Relaxed structures from a DFT study of W on C's site at the 90° Shockley partial in C (Fd-3m)

They can include metastable forms and reference structures, such as a clean host or a free molecule. Learned potentials proposed many of the starting structures, and made any amorphous part.

The defect in the dipole's cell (C575W, charge +1, net moment 1 μB), relaxed in r2SCAN:
576
Lattice="12.3639 -12.4029 0.0097 13.8274 12.4029 -0.0127 0 0 10.0687" pbc="T T T"
C 12.923 -10.567 0.02
C 14.335 -10.037 0.02
C 9.919 -8.504 0.011
C 14.276 -8.495 0.013
C 11.367 -7.984 0.012
C 15.699 -7.968 0.009
C 6.926 -6.437 0.005
C 11.343 -6.432 0.009
C 15.683 -6.445 0.006
C 12.799 -5.924 0.008
C 12.818 -4.379 0.007
C 18.573 -3.966 0.005
C 14.282 -3.878 0.004
C 5.401 -3.84 0.003
C 9.9 -3.834 0.005
C 22.814 -2.412 0.008
C 9.961 -2.283 0.007
C 14.351 -2.334 0.002
C 20.014 -2.007 0.001
C 2.357 -1.811 0.019
C 11.479 -1.787 0.006
C 24.074 -0.279 -0.001
C 2.195 -0.245 0.037
C 11.632 -0.243 0.016
C 0.707 0.267 0.023
C 4.98 0.317 0.048
C 13.119 0.259 0.003
C 13.259 1.805 0.004
C 22.374 1.799 0.004
C 4.834 1.89 0.008
C 9 1.928 0.017
C 14.751 2.311 0
C 23.815 2.345 0.004
C 10.434 2.376 0.006
C 10.489 3.9 0.004
C 14.821 3.858 0.001
C 11.936 4.394 0.003
C 16.306 4.367 -0.001
C 7.637 5.94 -0.004
C 11.956 5.926 0.004
C 16.32 5.926 0
C 9.077 6.434 0.01
C 13.401 6.441 0.002
C 17.788 6.456 -0.001
C 9.07 7.947 0.017
C 13.381 7.984 0.002
C 17.766 8.018 -0.003
C 10.494 8.466 0.003
C 14.819 8.508 0.001
C 14.754 10.055 0.003
C 11.846 10.549 -0.001
C 8.778 0.447 0.173
C 7.275 0.458 0.843
C 6.948 1.943 1.139
C 7.664 -3.804 1.233
C 7.675 -2.227 1.203
C 9.265 -1.736 1.249
C 18.082 -0.436 1.238
C 15.301 0.235 1.239
C 20.039 2.071 1.247
C 16.991 2.271 1.247
C 8.329 2.473 1.248
C 5.481 4.453 1.23
C 10.753 -10.577 1.276
C 12.177 -10.046 1.277
C 12.11 -8.5 1.272
C 16.424 -8.474 1.262
C 9.173 -7.977 1.271
C 13.544 -7.982 1.271
C 9.145 -6.42 1.265
C 13.523 -6.442 1.268
C 17.839 -6.447 1.253
C 19.283 -5.963 1.264
C 6.183 -5.922 1.268
C 10.611 -5.909 1.268
C 14.966 -5.933 1.265
C 19.281 -4.465 1.273
C 10.623 -4.355 1.266
C 14.984 -4.403 1.263
C 6.171 -4.336 1.259
C 20.706 -3.952 1.304
C 12.104 -3.856 1.267
C 16.431 -3.916 1.261
C 16.485 -2.389 1.257
C 20.693 -2.433 1.317
C 3.128 -2.317 1.277
C 12.172 -2.312 1.267
C 17.934 -1.937 1.261
C 22.107 -1.923 1.277
C 4.588 -1.758 1.284
C 13.661 -1.81 1.261
C 22.018 -0.416 1.25
C 13.8 -0.266 1.255
C 4.436 -0.198 1.345
C 9.518 -0.188 1.311
C 2.891 0.294 1.308
C 10.976 0.283 1.282
C 24.744 0.254 1.264
C 11.105 1.831 1.268
C 15.456 1.78 1.251
C 2.712 1.855 1.271
C 12.571 2.329 1.263
C 4.101 2.401 1.261
C 21.598 2.356 1.26
C 17.039 3.84 1.255
C 12.64 3.871 1.261
C 21.544 3.905 1.261
C 8.348 3.957 1.257
C 9.786 4.424 1.261
C 14.107 4.379 1.259
C 18.53 4.364 1.261
C 9.799 5.936 1.265
C 14.127 5.926 1.259
C 18.534 5.941 1.259
C 11.236 6.44 1.262
C 15.587 6.444 1.258
C 11.221 7.967 1.263
C 15.565 7.998 1.259
C 12.645 8.495 1.26
C 17.019 8.533 1.259
C 12.586 10.037 1.259
C 13.999 10.57 1.26
C 13.856 12.141 1.261
W 20.088 0.239 1.601
C 7.372 -0.157 2.317
C 6.207 2.467 2.435
C 12.927 -10.566 2.537
C 14.337 -10.035 2.537
C 9.919 -8.505 2.532
C 14.277 -8.496 2.53
C 11.368 -7.985 2.531
C 15.7 -7.973 2.525
C 6.925 -6.44 2.53
C 11.343 -6.433 2.528
C 15.683 -6.45 2.524
C 17.119 -5.95 2.518
C 8.399 -5.905 2.522
C 12.799 -5.924 2.527
C 12.818 -4.38 2.525
C 17.127 -4.444 2.523
C 8.399 -4.327 2.512
C 18.566 -3.982 2.531
C 14.28 -3.88 2.522
C 5.433 -3.81 2.523
C 9.894 -3.828 2.526
C 18.566 -2.504 2.548
C 22.821 -2.411 2.538
C 9.945 -2.273 2.53
C 14.347 -2.337 2.519
C 5.39 -2.215 2.516
C 2.35 -1.814 2.531
C 11.472 -1.784 2.53
C 15.81 -1.85 2.515
C 7.022 -1.694 2.451
C 15.946 -0.297 2.5
C 24.083 -0.283 2.526
C 2.19 -0.244 2.542
C 11.624 -0.242 2.544
C 17.427 0.152 2.481
C 22.588 0.213 2.516
C 0.713 0.267 2.53
C 13.121 0.26 2.527
C 17.676 1.727 2.515
C 13.262 1.805 2.52
C 22.37 1.8 2.525
C 4.809 1.94 2.527
C 8.969 1.877 2.516
C 14.755 2.31 2.513
C 23.817 2.343 2.521
C 10.419 2.353 2.523
C 10.48 3.89 2.519
C 14.824 3.858 2.515
C 6.203 3.962 2.472
C 7.633 4.45 2.507
C 11.932 4.388 2.519
C 16.309 4.366 2.514
C 20.773 4.387 2.529
C 7.638 5.948 2.518
C 11.954 5.923 2.519
C 16.323 5.929 2.515
C 9.079 6.438 2.525
C 13.4 6.439 2.518
C 17.796 6.461 2.518
C 9.073 7.947 2.539
C 13.381 7.981 2.518
C 17.777 8.034 2.515
C 10.497 8.466 2.527
C 14.818 8.506 2.517
C 14.751 10.053 2.517
C 11.852 10.548 2.52
C 8.825 0.319 2.553
C 19.278 2.298 2.56
C 19.266 3.865 2.556
C 19.935 -1.959 2.695
C 5.029 0.445 2.699
C 19.534 -0.551 3.267
C 6.521 0.453 3.377
C 18.084 -0.485 3.689
C 6.851 1.931 3.671
C 10.753 -10.581 3.796
C 12.178 -10.048 3.795
C 12.11 -8.502 3.791
C 16.423 -8.469 3.789
C 9.166 -7.996 3.791
C 13.544 -7.983 3.789
C 9.14 -6.431 3.784
C 13.522 -6.444 3.786
C 17.842 -6.448 3.774
C 19.284 -5.96 3.787
C 6.18 -5.924 3.787
C 10.609 -5.915 3.785
C 14.964 -5.936 3.783
C 19.289 -4.461 3.797
C 10.622 -4.36 3.783
C 14.98 -4.408 3.783
C 6.17 -4.34 3.78
C 20.726 -3.973 3.82
C 12.104 -3.859 3.783
C 16.422 -3.923 3.782
C 7.659 -3.806 3.77
C 16.463 -2.404 3.785
C 3.118 -2.326 3.783
C 12.173 -2.314 3.783
C 7.667 -2.224 3.752
C 17.88 -1.971 3.786
C 22.094 -1.905 3.792
C 4.556 -1.759 3.78
C 13.661 -1.811 3.779
C 9.226 -1.737 3.809
C 13.8 -0.265 3.779
C 21.964 -0.332 3.781
C 4.287 -0.191 3.843
C 15.286 0.236 3.765
C 2.842 0.288 3.811
C 10.927 0.289 3.816
C 24.76 0.25 3.781
C 11.096 1.831 3.786
C 15.448 1.783 3.771
C 2.708 1.858 3.789
C 12.569 2.327 3.778
C 16.974 2.282 3.766
C 21.603 2.307 3.805
C 4.101 2.417 3.788
C 8.293 2.392 3.757
C 17.032 3.845 3.773
C 8.331 3.919 3.765
C 12.64 3.87 3.777
C 21.533 3.868 3.787
C 5.484 4.448 3.752
C 9.777 4.405 3.775
C 14.107 4.378 3.775
C 18.524 4.373 3.791
C 9.794 5.925 3.78
C 14.127 5.924 3.775
C 18.53 5.945 3.782
C 11.236 6.431 3.777
C 15.586 6.441 3.775
C 11.224 7.956 3.779
C 15.563 7.994 3.774
C 12.649 8.49 3.777
C 17.014 8.528 3.773
C 12.592 10.033 3.778
C 14.006 10.568 3.777
C 13.871 12.14 3.777
C 20.72 -2.476 3.865
C 9.372 -0.193 3.857
C 20.151 1.738 3.868
C 20.502 0.155 4.091
C 6.429 -0.177 4.832
C 14.278 -8.494 5.049
C 11.365 -7.988 5.05
C 15.701 -7.965 5.044
C 6.921 -6.451 5.046
C 11.34 -6.436 5.045
C 15.686 -6.442 5.042
C 8.396 -5.917 5.039
C 12.797 -5.925 5.044
C 17.127 -5.939 5.035
C 12.815 -4.381 5.043
C 17.14 -4.423 5.04
C 8.401 -4.341 5.028
C 14.279 -3.879 5.041
C 5.4 -3.84 5.038
C 9.897 -3.838 5.04
C 22.828 -2.428 5.045
C 5.341 -2.287 5.029
C 9.96 -2.284 5.042
C 14.344 -2.335 5.04
C 11.476 -1.788 5.04
C 15.808 -1.845 5.034
C 6.796 -1.72 4.963
C 15.971 -0.297 5.008
C 24.095 -0.289 5.033
C 11.63 -0.244 5.05
C 17.501 0.175 4.975
C 22.647 0.185 5.015
C 13.116 0.259 5.036
C 17.69 1.732 5.003
C 13.258 1.805 5.036
C 4.834 1.89 5.042
C 14.75 2.312 5.031
C 23.816 2.334 5.048
C 6.208 2.447 4.968
C 10.434 2.375 5.039
C 19.267 3.828 5.043
C 6.199 3.95 5
C 10.489 3.899 5.037
C 14.82 3.858 5.033
C 7.633 4.437 5.022
C 11.936 4.393 5.036
C 16.305 4.365 5.033
C 20.759 4.362 5.04
C 7.639 5.937 5.03
C 11.957 5.924 5.036
C 16.32 5.925 5.034
C 9.082 6.425 5.043
C 13.402 6.439 5.035
C 17.788 6.455 5.036
C 13.383 7.981 5.036
C 17.766 8.018 5.033
C 10.503 8.455 5.036
C 14.82 8.507 5.035
C 14.756 10.053 5.038
C 11.857 10.54 5.034
C 12.927 -10.567 5.057
C 14.338 -10.037 5.055
C 9.915 -8.516 5.051
C 18.589 -3.944 5.053
C 18.621 -2.419 5.066
C 2.359 -1.812 5.054
C 2.198 -0.245 5.074
C 0.714 0.266 5.061
C 4.98 0.317 5.083
C 22.379 1.766 5.054
C 9.001 1.928 5.051
C 19.254 2.237 5.059
C 9.078 7.931 5.057
C 20.078 -1.955 5.16
C 8.778 0.447 5.207
C 20.433 -0.462 5.497
C 7.275 0.457 5.877
C 7.674 -2.228 6.238
C 21.906 -0.455 6.164
C 6.948 1.941 6.173
C 10.754 -10.584 6.312
C 12.178 -10.049 6.313
C 12.109 -8.503 6.308
C 16.425 -8.475 6.296
C 9.15 -8.019 6.306
C 13.544 -7.982 6.306
C 9.13 -6.442 6.3
C 13.523 -6.442 6.302
C 17.84 -6.45 6.287
C 19.284 -5.97 6.297
C 6.18 -5.927 6.302
C 10.603 -5.922 6.303
C 14.968 -5.931 6.3
C 19.289 -4.475 6.306
C 10.617 -4.362 6.301
C 14.986 -4.398 6.298
C 6.169 -4.338 6.293
C 20.722 -3.99 6.341
C 12.1 -3.86 6.301
C 16.436 -3.905 6.296
C 7.662 -3.806 6.268
C 16.491 -2.368 6.292
C 3.127 -2.317 6.312
C 12.167 -2.313 6.302
C 22.119 -1.957 6.307
C 17.939 -1.898 6.297
C 4.588 -1.757 6.319
C 13.654 -1.811 6.297
C 9.264 -1.737 6.283
C 13.792 -0.265 6.291
C 18.072 -0.333 6.254
C 9.518 -0.189 6.345
C 15.283 0.237 6.275
C 24.743 0.246 6.298
C 2.892 0.293 6.344
C 10.976 0.283 6.316
C 11.105 1.831 6.302
C 15.448 1.782 6.285
C 2.713 1.854 6.307
C 21.541 2.223 6.306
C 12.571 2.329 6.298
C 16.977 2.276 6.284
C 4.101 2.401 6.295
C 8.33 2.471 6.282
C 17.033 3.838 6.289
C 21.496 3.827 6.295
C 12.64 3.87 6.295
C 8.349 3.954 6.291
C 9.789 4.419 6.295
C 14.106 4.379 6.293
C 18.528 4.35 6.3
C 5.481 4.451 6.264
C 9.803 5.926 6.299
C 14.127 5.925 6.294
C 18.532 5.936 6.293
C 11.239 6.435 6.297
C 15.586 6.443 6.293
C 11.226 7.961 6.298
C 15.565 7.997 6.294
C 12.649 8.49 6.296
C 17.018 8.534 6.293
C 12.591 10.031 6.294
C 14.002 10.567 6.296
C 13.856 12.138 6.299
C 20.72 -2.499 6.378
C 4.436 -0.198 6.381
C 19.897 1.702 6.354
C 19.524 0.15 6.469
C 7.372 -0.157 7.351
C 17.12 -5.95 7.549
C 8.396 -4.331 7.545
C 5.389 -2.215 7.55
C 15.806 -1.842 7.546
C 7.021 -1.694 7.485
C 15.937 -0.29 7.534
C 24.041 -0.293 7.534
C 17.394 0.18 7.502
C 22.508 0.196 7.503
C 22.346 1.766 7.541
C 23.803 2.326 7.548
C 6.207 2.466 7.469
C 6.203 3.959 7.505
C 7.634 4.445 7.541
C 16.306 4.366 7.549
C 16.322 5.93 7.549
C 17.794 6.464 7.548
C 17.776 8.036 7.547
C 12.926 -10.567 7.571
C 14.337 -10.036 7.572
C 9.909 -8.521 7.562
C 14.277 -8.496 7.564
C 11.362 -7.992 7.563
C 15.7 -7.973 7.559
C 6.92 -6.451 7.558
C 11.339 -6.438 7.56
C 15.684 -6.449 7.557
C 8.393 -5.914 7.553
C 12.797 -5.926 7.56
C 12.816 -4.382 7.558
C 17.129 -4.442 7.552
C 18.568 -3.982 7.552
C 14.279 -3.878 7.555
C 5.432 -3.809 7.556
C 9.892 -3.831 7.559
C 18.582 -2.499 7.553
C 22.826 -2.413 7.569
C 9.944 -2.274 7.564
C 14.346 -2.336 7.552
C 19.97 -1.974 7.636
C 2.349 -1.814 7.567
C 11.47 -1.785 7.565
C 2.188 -0.245 7.579
C 11.623 -0.242 7.58
C 0.709 0.266 7.565
C 8.825 0.318 7.587
C 13.119 0.261 7.564
C 17.658 1.737 7.564
C 13.26 1.805 7.556
C 4.809 1.939 7.561
C 8.969 1.877 7.55
C 19.247 2.248 7.594
C 14.753 2.311 7.551
C 10.42 2.352 7.558
C 19.262 3.832 7.57
C 10.481 3.888 7.555
C 14.822 3.859 7.551
C 11.933 4.387 7.555
C 20.757 4.362 7.553
C 7.639 5.94 7.55
C 11.954 5.921 7.555
C 9.084 6.422 7.56
C 13.4 6.438 7.554
C 9.081 7.92 7.57
C 13.381 7.98 7.554
C 10.5 8.459 7.562
C 14.817 8.505 7.553
C 14.751 10.052 7.553
C 11.849 10.544 7.552
C 5.029 0.444 7.734
C 19.645 -0.477 7.853
C 6.521 0.453 8.412
C 18.131 -0.47 8.629
C 6.851 1.93 8.705
C 10.743 -10.583 8.822
C 12.173 -10.051 8.826
C 12.107 -8.503 8.823
C 16.422 -8.47 8.823
C 9.164 -7.997 8.818
C 13.543 -7.984 8.822
C 17.84 -6.452 8.805
C 9.139 -6.431 8.814
C 13.522 -6.444 8.819
C 19.282 -5.966 8.816
C 6.179 -5.921 8.814
C 10.608 -5.915 8.817
C 14.965 -5.935 8.815
C 19.284 -4.472 8.818
C 10.622 -4.36 8.816
C 14.982 -4.405 8.813
C 6.17 -4.339 8.811
C 20.723 -3.988 8.829
C 12.104 -3.859 8.816
C 16.426 -3.918 8.809
C 7.659 -3.805 8.802
C 20.706 -2.5 8.834
C 16.475 -2.393 8.802
C 3.118 -2.326 8.818
C 12.174 -2.314 8.817
C 7.667 -2.224 8.785
C 17.906 -1.957 8.782
C 22.08 -1.904 8.817
C 4.556 -1.759 8.815
C 13.662 -1.81 8.813
C 9.226 -1.737 8.843
C 13.802 -0.264 8.816
C 21.938 -0.329 8.796
C 15.29 0.238 8.802
C 2.841 0.287 8.845
C 24.727 0.251 8.804
C 20.125 1.75 8.841
C 11.096 1.831 8.822
C 15.448 1.785 8.812
C 2.708 1.857 8.823
C 12.569 2.327 8.815
C 16.972 2.284 8.811
C 21.588 2.306 8.812
C 4.1 2.416 8.822
C 8.293 2.391 8.793
C 17.03 3.848 8.809
C 8.331 3.918 8.801
C 12.639 3.87 8.813
C 21.53 3.868 8.808
C 5.483 4.446 8.785
C 9.778 4.404 8.813
C 14.106 4.378 8.811
C 18.521 4.385 8.805
C 9.795 5.922 8.818
C 14.126 5.924 8.811
C 18.528 5.95 8.804
C 11.235 6.431 8.815
C 15.585 6.442 8.81
C 11.222 7.959 8.816
C 15.563 7.995 8.809
C 12.646 8.492 8.813
C 17.014 8.529 8.807
C 12.588 10.037 8.812
C 14.001 10.569 8.812
C 13.855 12.139 8.807
C 4.287 -0.191 8.877
C 9.372 -0.193 8.892
C 20.467 0.168 8.863
C 10.927 0.289 8.852
C 6.429 -0.177 9.866
C 6.797 -1.72 9.997
C 20.064 -0.575 10.023
C 15.993 -0.299 10.036
C 17.561 0.168 10.007
C 17.715 1.736 10.049
C 19.283 2.317 10.046
C 6.208 2.447 10.002
C 19.264 3.876 10.042
C 6.198 3.951 10.035
C 8.401 -5.907 10.069
C 17.121 -5.946 10.067
C 17.13 -4.436 10.069
C 8.404 -4.336 10.06
C 18.582 -2.468 10.065
C 5.341 -2.287 10.063
C 15.822 -1.846 10.062
C 22.6 0.212 10.062
C 7.632 4.439 10.057
C 20.77 4.394 10.061
